Computed values

According to r²SCAN+rVV10, the (0001) face of hexagonal KZnSb [P63/mmc] (a half layer of K termination above ZnSb) (remark: The ionisation energy lies outside the usual range, so it may be wrong) has a computed band gap energy at the crystal face of 0.75 eV.
According to r2SCAN, the (112) face of tetragonal Mn2Ni4GaAl [P4/mmm] (Mn2Ni4GaAl termination above Mn2Ni4GaAl) has a scalar surface stress ½ Tr f (positive if tensile) of 2.7 N/m.
At the r²SCAN with HSE06 band edges level, a vacant Al site (Va_Al) in trigonal Cu2GaAlO4 [P-3m1] (growth conditions giving the lowest defect formation energy) shows a formation energy (charge -3, Fermi level at VBM) of 7.14 eV.
According to HSE06, a disordered solid solution of AgAlS1.5Se0.5 [I-42d] has a computed band gap with SOC of 2.83 eV and a computed band gap bowing parameter of 0.52 eV.
According to HSE06, a vacant N site (Va_N) in rhombohedral Sr2O(CN2) [R-3m] (remark: further charges may be stable) has a donor level (+1/0) above E_v of 4.03 eV, a donor level (+1/0) below E_c of 0.89 eV, an acceptor level (0/-1) above E_v of 4.52 eV and an acceptor level (0/-1) below E_c of 0.39 eV.
According to HSE06, the (001) face of orthorhombic Rb2Pd3Se4 [Fddd] (Rb termination above 2 Se, from the bulk band edges) has an ionization energy of 4.0 eV.
At the r²SCAN+rVV10 level, a disordered solid solution of Mo0.25Ta0.75Se2 [P63/mmc] shows a formation enthalpy of -0.9 eV atom⁻¹.
At the r²SCAN+rVV10 with HSE06 band edges level, a vacant Ag site (Va_Ag) in tetragonal K5AgO2S [P4/mmm] shows a N_unpaired (q = +1) of 0.00, a N_unpaired (q = 0) of 1 and a N_unpaired (q = -1) of 0.00.
According to HSE06, the complex formed by Ti replacing Hf and a vacant O site (Ti_Hf–Va_O) in zircon-type hafnium orthosilicate has a μ_spin(q = +2) of 0 μ_B, a μ_spin(q = +1) of 1 μ_B, a μ_spin(q = 0) of 0 μ_B, a μ_spin(q = -1) of 1 μ_B and a μ_spin(q = -2) of 2 μ_B.
According to r²SCAN+rVV10, the arsenic–strontium anti-site defect pair in orthorhombic Sr3As4 [Fdd2] (charge: 0) (remark: ends as another defect, in which an exchanged atom lies far from the site that it was given) has an antisite pair formation energy (nearby sites) of 2.95 eV.
At the r²SCAN+rVV10 level, the (0001) surface of ErHCl [R-3m] (ending in Cl over Er) shows an E_cleav of 15.4 meV/Å² and a scalar surface stress ½ Tr f (positive if tensile) of 0.0 N/m.
According to r²SCAN+U, the (001) surface of InTiVF6 [C2/c] (ending in half a plane of In over 3 F, from the bulk band edges) has an ionization energy of 4.3 eV.
At the HSE06 level, C replacing O (C_O) in cubic dysprosium(III) oxide shows a zero-phonon transition energy for electron capture by the q = +3 defect of 2.87 eV, a relaxation energy for electron capture in charge state +3 of 1.71 eV, an emission peak energy for radiative electron capture in charge state +3 of 1.16 eV and a free-to-bound emission linewidth at room temperature (electron capture in charge state +3) of 0.74 eV.
At the r²SCAN+rVV10 with HSE06 band edges level, antisite Se on the As sublattice (Se_As) in monoclinic As2SeS2 [P21/c] (Wyckoff 4e, x = 0.05, y = 0.13, z = 0.28) shows a zero-phonon line for hole capture in charge state 0 of 1.01 eV, a structural relaxation energy after a defect of charge 0 captures a hole of 0.62 eV, an avg. phonon energy (h⁺ capture at q = 0) of 11 meV, a lower limit of the Huang-Rhys parameter for hole capture at q = 0 of 54.5 and a classical barrier for nonradiative hole capture in charge state 0 of 0.06 eV.
At the r²SCAN with HSE06 band edges level, Tb replacing Na (Tb_Na) in monoclinic Na8Ga2O7 [P21/c] (Wyck. 4e, frac. coords 0.39 0.74 0.47, defect's lowest-energy growth limit) (remark: further charges may be stable) shows a formation energy (charge +2, Fermi level at VBM) of -4.45 eV.
According to HSE06, the (001) surface of Ba2Cd(HPO4)2(H2PO4)2 [P21/c] (ending in O (out of BaO) over 2 H, from the bulk band edges) has an EA of 2.7 eV.